First-principles data

r2SCAN+rVV10 predicts that AlZn2CuTe4 (space group I-42m) has a modulus of rigidity (G) of 26 GPa and a Young's modulus of 68 GPa.
r2SCAN+rVV10 gives RhNi3NaCs2Te6 (space group R-3m) a modulus of rigidity (G) of 19 GPa and a Young's modulus of 48 GPa.
r2SCAN predicts that GaBeBO4 (space group I212121) has a modulus of rigidity (G) of 101 GPa and a Young's modulus of 262 GPa.
r2SCAN gives Sr2SiSb4 (space group I-42d) a modulus of rigidity (G) of 10 GPa and a Young's modulus of 27 GPa.
r2SCAN predicts that Hf2Zr2CN3 (space group R-3m) has a modulus of rigidity (G) of 172 GPa and a Young's modulus of 422 GPa.
r2SCAN predicts that wurtzite magnesium oxide (space group P63mc) has a modulus of rigidity (G) of 48 GPa and a Young's modulus of 126 GPa. Experiment gives MgO (Fm-3m) a shear modulus of 130.8 GPa. Experiment gives MgO (cubic, Fm-3m) a Young's modulus of 320 GPa.
r2SCAN+U predicts that V3AlRbO8 (space group Cm) has a modulus of rigidity (G) of 75 GPa and a Young's modulus of 195 GPa.
r2SCAN+U gives Ba3CrO5 (space group P4/ncc) a modulus of rigidity (G) of 38 GPa and a Young's modulus of 95 GPa.
r2SCAN predicts that AlY2TeSeBr3Cl2 (space group C2) has a modulus of rigidity (G) of 5 GPa and a Young's modulus of 14 GPa.
r2SCAN+rVV10 gives CdSiAs2 (space group P-4m2) a modulus of rigidity (G) of 30 GPa and a Young's modulus of 79 GPa.
r2SCAN+rVV10 predicts that Ge2SiSe3 (space group P21/m) has a modulus of rigidity (G) of 19 GPa and a Young's modulus of 47 GPa.
r2SCAN+rVV10 predicts that NaNO2 (space group Imm2) has a modulus of rigidity (G) of 13 GPa and a Young's modulus of 35 GPa.
r2SCAN+rVV10 gives In2AgNaSe4 (space group P2/m) a modulus of rigidity (G) of 28 GPa and a Young's modulus of 72 GPa.
r2SCAN predicts that Mo4CoMgO8 (space group F-43m) has a modulus of rigidity (G) of 60 GPa and a Young's modulus of 165 GPa.
r2SCAN+rVV10 predicts that Zr2Li2N3 (space group R-3m) has a modulus of rigidity (G) of 137 GPa and a Young's modulus of 325 GPa.
r2SCAN gives Zr3HfMgY2Li2N8 (space group Cm) a modulus of rigidity (G) of 141 GPa and a Young's modulus of 337 GPa.
r2SCAN gives SnKSb (space group P63mc) a modulus of rigidity (G) of 15 GPa and a Young's modulus of 38 GPa.
r2SCAN gives TaVSi (space group Pnma) a modulus of rigidity (G) of 131 GPa and a Young's modulus of 328 GPa.
r2SCAN+rVV10 gives NbBaF7 (space group P21/m) a modulus of rigidity (G) of 22 GPa and a Young's modulus of 57 GPa.
r2SCAN+rVV10 gives PdBa2O3 (space group Immm) a modulus of rigidity (G) of 49 GPa and a Young's modulus of 126 GPa.
r2SCAN+U gives Ta2CrZn2O8 (space group P-1) a modulus of rigidity (G) of 49 GPa and a Young's modulus of 131 GPa.
PBEsol gives Al2Zn15Na2 (space group R-3m) a modulus of rigidity (G) of 35 GPa and a Young's modulus of 89 GPa.
r2SCAN+rVV10 gives Re2PbO6 (space group R-3m) a modulus of rigidity (G) of 63 GPa and a Young's modulus of 160 GPa.
r2SCAN+rVV10 gives FrLuO2 (space group Pbca) a modulus of rigidity (G) of 19 GPa and a Young's modulus of 50 GPa.
r2SCAN+rVV10 gives Na3SbSe3 (space group P213) a modulus of rigidity (G) of 13 GPa and a Young's modulus of 33 GPa.
r2SCAN+rVV10 gives TiCu2K2S4 (space group P42/mcm) a modulus of rigidity (G) of 22 GPa and a Young's modulus of 56 GPa.
r2SCAN+U predicts that orthorhombic calcium ferrate(IV) has a modulus of rigidity (G) of 85 GPa and a Young's modulus of 218 GPa.
r2SCAN+rVV10 gives CdSnN2 (cadmium tin nitride) (space group Pna21) a modulus of rigidity (G) of 50 GPa and a Young's modulus of 133 GPa.
r2SCAN+U predicts that Fe3Ge2O8 (space group Pnnm) has a modulus of rigidity (G) of 47 GPa and a Young's modulus of 119 GPa.
r2SCAN gives LiSiAsTe (space group Pca21) a modulus of rigidity (G) of 14 GPa and a Young's modulus of 36 GPa.
r2SCAN gives NaYSi2O (space group R-3m) a modulus of rigidity (G) of 22.8 GPa and a Young's modulus of 56.8 GPa.
r2SCAN predicts that Sn2ZrO6 (space group Pbcn) has a modulus of rigidity (G) of 84 GPa and a Young's modulus of 219 GPa.